## ordered SrSn<sub>0.75</sub>Si<sub>0.25</sub> in Pmm2, +1.5% uniaxial strain along [001]
DFT (r2SCAN) results
cell length a: 4.416 Å
unit-cell edge length b: 5.021 Å
lattice parameter c: 12.08 Å
theoretical density: 4.556 g/cm3
mean NN distance: 3.136 Å
shortest Si–X distance (X in the first shell): 2.782 Å

## HfTa<sub>2</sub>AlC<sub>4</sub> in P-1
DFT (r2SCAN) results
cell length a: 3.151 Å
unit-cell edge length b: 5.454 Å
lattice parameter c: 5.489 Å
theoretical density: 11.47 g/cm3
mean NN distance: 2.198 Å